{"compound": "elemental silicon", "system": "Ir interstitial, charge 0, spin 1/2, about Cs symmetry, nucleus: Si with 1 Ir at 2.33 Å and 4 Si at 2.33 to 2.60 Å, with the most spin", "method": "hybrid DFT (HSE06)", "remark": "the isotropic part lacks core polarization", "eigenvalue of A(²⁹Si) closest to zero [MHz]": -0.45, "²⁹Si principal hyperfine coupling constant (intermediate in magnitude) [MHz]": 0.53, "²⁹Si principal hyperfine coupling constant of largest magnitude [MHz]": -73.0}
{"compound": "zinc blende carborundum", "system": "N atom occupying a C lattice site neighboring the Si vacancy, 3C polytype, charge 0, spin 3/2, about C3v symmetry, nucleus: Si with 4 C at 1.88 to 1.89 Å, 4.61 Å from the atom with the most spin, mean of 6 alike", "method": "hybrid DFT (HSE06)", "remark": "a state with opposed spins is lower; not HSE06's ground state; the isotropic part lacks core polarization", "eigenvalue of A(²⁹Si) closest to zero [MHz]": -1.65, "²⁹Si principal hyperfine coupling constant (intermediate in magnitude) [MHz]": -1.70, "²⁹Si principal hyperfine coupling constant of largest magnitude [MHz]": -2.93}
{"compound": "beta-Si3N4", "space_group": "P63/m", "system": "Si on N's site next to a vacancy of N, charge -1, spin 1/2, on the N site with 3 Si at a mean 1.74 Å and the N site with 3 Si at a mean 1.74 Å, about C1 symmetry, nucleus: Si with 2 N at 1.77 Å and 2 Si at 2.17 to 2.48 Å, 3.1 Å from the atom with the most spin", "method": "hybrid DFT (HSE06)", "remark": "this charge is never the stable one; the isotropic part lacks core polarization", "eigenvalue of A(²⁹Si) closest to zero [MHz]": -150, "²⁹Si principal hyperfine coupling constant (intermediate in magnitude) [MHz]": -154, "²⁹Si principal hyperfine coupling constant of largest magnitude [MHz]": -167}